HfTi2SnS8 [P3m1], pressure: 3 GPa | HSE06+D3 | mean electron mass: 0.84 electron masses
C20H10Cl8O4 [P-1] | TASK (remark: doubtful) | mean electron mass: 2.49 electron masses
C5FeO5 [C2/c] | LDA | mean electron mass: 5.04 electron masses
O1-NiO2, +3% uniaxial deformation along [0001] | mTASK | mean electron mass: 1.15 electron masses
Al3B2Sb5 [I-4m2] | HSE06 | mean electron mass: 0.28 electron masses
Ba2SrTi3O9 [Cm], sheared by +1.5% between the [001] and [100] axes | optB88-vdW | mean electron mass: 0.76 electron masses
KInI3 [R3] | HSE06 | mean electron mass: 0.43 electron masses
Pb4H6Cl10Si4 [P-1], -3.6% uniaxial strain along [100] | rVV10 | mean electron mass: 0.83 electron masses
CO2 [P4_2/mnm], pressure: 3 GPa | MVS | mean electron mass: 0.75 electron masses
Sr2Y2O5 [P4/mmm] | v2-sregTM | mean electron mass: 0.39 electron masses
BaZrSn2O6 [P4mm] | PBEsol | mean electron mass: 0.58 electron masses
BaMgF4 [Cmcm], +1% uniaxial deformation along [010] | LDA | mean electron mass: 0.49 electron masses
Sr2LuBiO6 [C2/m], +1.6% biaxial strain parallel to (010) | r2SCAN (remark: doubtful) | mean electron mass: 0.44 electron masses
Sr2HfSnO6 [C2/m] | r2SCAN-L | mean electron mass: 0.41 electron masses
Mg3CdF8 [Cmmm], (100)-plane biaxial strain: +3%, cell clamped out of plane | LDA | mean electron mass: 0.54 electron masses
ScNbO4 [P-4m2], on the lattice of YNbO4 | MGGAC (remark: doubtful) | mean electron mass: 0.71 electron masses